First-principles data

Within DFT (PBEsol), Ti4W4Co4NiPt3 (Immm) is found to have a density of states within about 0.4 eV of the Fermi level of 0.911 states/eV per atom and an energy of mixing from TiWCoPt and TiWCoNi in the Pmmm structure of 5.958 meV/atom.

Within DFT (PBEsol), HfPd5Al (P4/mmm) is found to have a density of states within about 0.4 eV of the Fermi level of 0.218 states/eV per atom, a shear modulus (Hill average) of 74.00 GPa, a Young's modulus (Hill average) of 194.5 GPa, an elastic constant C11 of 252.4 GPa, an elastic constant C12 of 137.5 GPa and an elastic constant C13 of 136.9 GPa.

YScInAl (P4mm) was studied in r2SCAN meta-GGA, where its density of states within about 0.4 eV of the Fermi level equals 0.562 states/eV per atom.

Within HSE06 hybrid DFT, a substitutional lutetium impurity at the zirconium site (6-fold site) in hexagonal ZrO (1/18 substitution) is found to have a density of states within about 0.4 eV of the Fermi level of 0.109 states/eV per atom.

Within rev-vdW-DF2, Sr3ZnN (Pm-3m) is found to have a density of states within about 0.4 eV of the Fermi level of 0.772 states/eV per atom.

HgCu4P2 (C2/m) was studied in DFT (PBEsol) (remark: doubtful: the cells may differ in a second way, such as a distortion that only some of them made, so their differences needn't come from the stated change), where its density of states within about 0.4 eV of the Fermi level equals 0.416 states/eV per atom.

Within HSE03+SOC, W substituting for V (next to 4 Al and 8 V) in V5Al3 (C2/m) (1 in 20) is found to have a density of states within about 0.4 eV of the Fermi level of 0.562 states/eV per atom.

Neutral hydrogen at an interstitial site in Hf3Zr4N7 (C2/m) (42-atom simulation cell) was studied in MGGAC, where its density of states within about 0.4 eV of the Fermi level equals 0.302 states/eV per atom.

Within r2SCAN meta-GGA, a neutral vacant tantalum site (site 2 of 2) in VTaNbC3 (P3m1) (48-atom simulation cell) is found to have a density of states within about 0.4 eV of the Fermi level of 0.358 states/eV per atom.

Within BLYP, Hf4ZnSnN2 (P-6m2) is found to have a density of states within about 0.4 eV of the Fermi level of 0.361 states/eV per atom.

A substitutional arsenic impurity at the cobalt site in B2 CoGa (1/16 substitution) was studied in r²SCAN+rVV10, where its density of states within about 0.4 eV of the Fermi level equals 0.407 states/eV per atom, its spin polarisation near the Fermi level equals 5.01 %, its net spin moment of the cell equals 10.1 μB and its largest spin moment on one atom equals 0.993 μB.

Within r²SCAN+SOC, a substitutional potassium impurity at the strontium site in Sr2PdAg (P4/mmm) (1/16 substitution) is found to have a density of states within about 0.4 eV of the Fermi level of 0.428 states/eV per atom.

A neutral lanthanum antisite on the copper site (8-fold site) in LaCu4Ga6 (P-6m2) (33-atom simulation cell) was studied in BEEF-vdW, where its density of states within about 0.4 eV of the Fermi level equals 0.346 states/eV per atom.

Ta3V2C5 (C2/m) was studied in DFT (PBEsol), where its density of states within about 0.4 eV of the Fermi level equals 0.381 states/eV per atom.

A substitutional antimony impurity at the nickel site in L12 Ni3Ge (x_Sb = 8.33%) was studied in OFR2, where its density of states within about 0.4 eV of the Fermi level equals 0.716 states/eV per atom.

Within HSEsol, La2RuIrP2O2 (P-4m2) is found to have a density of states within about 0.4 eV of the Fermi level of 0.133 states/eV per atom.

MgTiPdIn (P4mm) was studied in optB88-vdW, where its density of states within about 0.4 eV of the Fermi level equals 0.812 states/eV per atom.

A neutral N interstitial in Pt3In (C2/m) (32-atom cell) was studied in HISS, where its density of states within about 0.4 eV of the Fermi level equals 0.375 states/eV per atom.

MnAu2Ga (Fm-3m) was studied in r²SCAN+rVV10, where its density of states within about 0.4 eV of the Fermi level equals 0.344 states/eV per atom, its spin polarisation near the Fermi level equals -21.37 % and its largest spin moment on one atom equals 4.228 μB.

Within r²SCAN-L, Ti2N2Se (C2/m) is found to have a density of states within about 0.4 eV of the Fermi level of 0.149 states/eV per atom.

Within HSE06 hybrid DFT, a substitutional bismuth impurity at the silicon site (site 2 of 2) in Ge9Si2C (P3m1) (1/6 substitution) is found to have a density of states within about 0.4 eV of the Fermi level of 0.098 states/eV per atom.

A substitutional vanadium impurity at the chromium site in CrMn2Ni (P4/mmm) (1/8 substitution) was studied in r2SCAN meta-GGA (remark: doubtful), where its density of states within about 0.4 eV of the Fermi level equals 0.663 states/eV per atom, its net spin moment of the cell equals 39.77 μB and its largest spin moment on one atom equals 3.293 μB.

A neutral vacant strontium site (3-fold site) in Sr5Pd2Ag (Fmmm) (32-atom simulation cell) was studied in HSE06 hybrid DFT, where its density of states within about 0.4 eV of the Fermi level equals 0.522 states/eV per atom.

Within rev-vdW-DF2, a neutral zirconium antisite on the hafnium site in HfZr3CN3 (P4mm) (32-atom simulation cell) is found to have a density of states within about 0.4 eV of the Fermi level of 0.291 states/eV per atom.